Calculated properties

r2SCAN predicts that Cr2TiW2N5 (space group #156) (biaxially strained by +2% in the (0001) plane) has a DOS within ~0.2 eV of E_F of 0.439 states/eV per atom, a spin polarization near the Fermi level of 68.90 % and a maximum site-projected spin moment of 1.872 μB.
HSE06 predicts that Mg2HgS2Te (space group I-4m2) (on the lattice of Cd2HgS2Te) has a calculated minimum direct band gap of 1.800 eV.
HSE06 gives HgCuO (space group #11) (with the lattice vectors of InCuO) a calculated minimum direct band gap of 0.818 eV.
r²SCAN+D3(BJ) predicts that Pt5SSe8Te (space group #156) (biaxially strained by -1% in the (0001) plane) (remark: doubtful) has a c of 26.63 Å.
r²SCAN+SOC gives HfRu5Si4 (space group #123) a DOS within ~0.2 eV of E_F of 0.277 states/eV per atom.
PET-OMat-S (machine-learned potential) predicts that NiPtCuAl5 (space group #99) has a Voigt–Reuss–Hill shear modulus of 28.01 GPa, an isotropic Young's modulus in the Voigt–Reuss–Hill (VRH) scheme of 77.80 GPa, a C11 of 138.6 GPa, a C12 of 100.1 GPa, a C13 of 105.3 GPa and a C33 of 153.9 GPa.
HSE12s gives VPt4 (space group #12) (with the lattice vectors of VAu4) a DOS within ~0.4 eV of E_F of 0.920 states/eV per atom.
r2SCAN gives AgCNSe (space group Pnnm) an average electron effective mass of 0.52 m_e.
r²SCAN+SOC predicts that Sc3Rh2Pt (space group #123) (-3% biaxial strain in (001), no Poisson relaxation) has a calculated band gap E_g of 0.0 eV.
r²SCANh predicts that Ag2HfSeO6 (space group R3) (on the lattice of Ag2HfTeO6) has a calculated minimum direct band gap of 1.733 eV and a median photon energy hν for optical transitions of 8.658 eV.
r2SCAN predicts that Nb5MoSn2 (space group #115) has a DOS within ~0.2 eV of E_F of 1.071 states/eV per atom.
LDA gives In2Ga5P7 (space group R3m) (+1.5% uniaxial strain along [0001]) a calculated minimum direct band gap of 0.772 eV.
HSE06 predicts that PbMgSn3Se2Te3 (space group #38) has a calculated minimum direct band gap of 0.591 eV.
r2SCAN gives SnPbGe4Si10 (space group Amm2) (+0.75% biaxial strain in the (010) plane) a calculated band gap E_g of 0.5 eV.
PBEsol+DMFT gives FeCo2Ni5 (space group #65) a calculated band gap E_g of 0.0 eV.
Experiment gives PdSb (P63/mmc) a band gap of 0 eV (B8_1, a metal, no gap). PBEsol+DMFT gives sudburyite (palladium antimonide) a calculated band gap E_g of 0.0 eV.
r2SCAN gives Al5NPAs3 (space group R3m) an average electron effective mass of 0.16 m_e.
GLLB-SC gives CdHgZn2S4 (space group #121) (uniaxially strained by +2% along [001]) a calculated band gap E_g of 2.0 eV.
PBEsol+DMFT gives TaCo (space group Pm-3m) (remark: not the ground state) a calculated band gap E_g of 0.0 eV.
PBEsol predicts that V2CrCu (space group P4/mmm) has a DOS within ~0.2 eV of E_F of 1.007 states/eV per atom, an average v_F of 2.427 10⁵ m/s, a Voigt–Reuss–Hill shear modulus of 68.67 GPa, an isotropic Young's modulus in the Voigt–Reuss–Hill (VRH) scheme of 186.2 GPa, a C11 of 330.1 GPa and a C12 of 116.1 GPa.
SevenNet-l3i5 (machine-learned potential) predicts that Sr2RuPbO6 (space group #123) has a frequency of the lowest Γ-point optical mode (negative values denote imaginary frequencies) of -175.2 cm^-1.
r2SCAN predicts that Fe4Ni5 (space group I4/mmm) has a unit-cell edge length a of 7.622 Å, a c of 3.462 Å, a crystal density of 8.532 g/cm3 and a mean nearest-neighbour distance of 2.464 Å.
r2SCAN gives SnGe2SeTe2 (space group #164) (biaxially strained by +2% in the (11-20) plane) a unit-cell edge length a of 4.278 Å, a c of 10.60 Å, a crystal density of 6.003 g/cm3, a mean nearest-neighbour distance of 2.961 Å, a shortest center-to-vertex distance in the Te coordination polyhedron of 3.004 Å and a maximum first-shell bond length around tellurium of 3.195 Å.
PBEsol gives UAu2 (space group #65) a unit-cell edge length a of 4.807 Å, a unit-cell parameter b of 8.309 Å, a c of 2.926 Å, a crystal density of 17.96 g/cm3, a mean nearest-neighbour distance of 2.822 Å and a shortest center-to-vertex distance in the Au coordination polyhedron of 2.770 Å.